crystal, space group, system, method, remark, result
W2Se3Te, P3m1, "Cr substituting for W (next to 6 Se), 1 in 8", rev-vdW-DF2, doubtful, substitution energy 0.41 eV
SnVS4, "C2/m, monoclinic", "2D slab, 2 ML", HSE06 hybrid DFT, -, magnetic moment per atom 0.17 μ_B/atom
Si3CGe2, "Cm, monoclinic", "As substitutional on C (As_C) (site 2 of 2), substituted fraction x = 1/6", rev-vdW-DF2, -, density of states N(E) averaged over approximately EF ± 0.4 eV 0.099 states/eV per atom
AlInO3, "R32, rhombohedral", -, GGA-PBEsol, -, a-axis length 5.192 Å; length of lattice vector c 13.61 Å
MoWC, "I-4m2, tetragonal", "neutral W vacancy (V_W), 30 atoms per supercell, pure elements as reference", GGA-PBE, -, formation energy 3.14 eV
Cd2Mn3Te5, R3m, "(11-20) surface, 9.0 Å film", GGA-PBEsol, not the ground state, electron affinity χ 4.54 eV
Al2Co, "P-3m1, trigonal", -, EAM (force field), doubtful: it relaxed to a cell whose proportions differ from the given one's by over 8%, cell volume per atom 14.6 Å³/atom
ZnAu2SiO4, "P-3m1, trigonal", -, PBE+D3(BJ), -, a-axis length 2.822 Å; length of lattice vector c 14.56 Å